Computed values

r2SCAN+rVV10 gives a lone Mo adatom on an Pd-doped Mo(110) surface (1/4 of top-layer sites substituted) (remark: this method missed its lab check on metal adatoms; the added element's arrangement is assumed) an adsorption energy relative to the free atom (negative = bound) of -4.821 eV.
RPBE predicts that one copper adatom on a 1×1 commensurate aluminum overlayer two atomic layers thick on Ru(0001) (remark: the same calculation in r2SCAN+rVV10 missed its lab check on metal adatoms; the adatom is metastable, as it's lower once it enters or rearranges the surface; the added element's arrangement is assumed) has an adsorption energy relative to the free atom (negative = bound) of -2.092 eV.
RPBE gives a Ru monomer on W(110) (remark: the same calculation in r2SCAN+rVV10 missed its lab check on metal adatoms) an adsorption energy relative to the free atom (negative = bound) of -6.224 eV.
RPBE gives a lone Ir adatom on an Si-doped Ir(111) surface (1/4 of top-layer sites substituted) (remark: the same calculation in r2SCAN+rVV10 missed its lab check on metal adatoms; the added element's arrangement is assumed) an adsorption energy relative to the free atom (negative = bound) of -5.498 eV.
RPBE predicts that an Au monomer on Co(0001) (remark: the same calculation in r2SCAN+rVV10 missed its lab check on metal adatoms) has an adsorption energy relative to the free atom (negative = bound) of -2.589 eV.
RPBE gives a single Ir adatom on Cu(111) under 3% of biaxial tension (remark: the same calculation in r2SCAN+rVV10 missed its lab check on metal adatoms; functionals disagree on its spin) an adsorption energy relative to the free atom (negative = bound) of -3.609 eV.
DFT-PBEsol predicts that an isolated Cu adatom on Ti(0001) under 1.5% biaxial compressive strain (remark: the same calculation in r2SCAN+rVV10 missed its lab check on metal adatoms; the program warned about an electronic state) has an adsorption energy relative to the free atom (negative = bound) of -3.923 eV.
HSE06+D3(BJ)//r2SCAN+rVV10 predicts that a single Pd adatom on bare Si(100), with buckled dimers (p(2×2)) (remark: the same calculation in r2SCAN+rVV10 missed its lab check on metal adatoms; D3's coefficients switch near this geometry) has an adsorption energy relative to the free atom (negative = bound) of -3.852 eV.
r2SCAN+rVV10 gives a single Cu adatom on one layer of pseudomorphic Cu on Rh(111) (remark: this method missed its lab check on metal adatoms; the slab's magnetism may be an artefact; the added element's arrangement is assumed) an adsorption energy relative to the free atom (negative = bound) of -3.357 eV.
RPBE predicts that a Hf monomer on Ta(110) (remark: the same calculation in r2SCAN+rVV10 missed its lab check on metal adatoms) has an adsorption energy relative to the free atom (negative = bound) of -5.363 eV.
DFT-PBEsol gives a single P atom adsorbed on monolayer MoS2 (remark: not checked against measurements) an adsorption energy relative to the free atom (negative = bound) of -1.030 eV.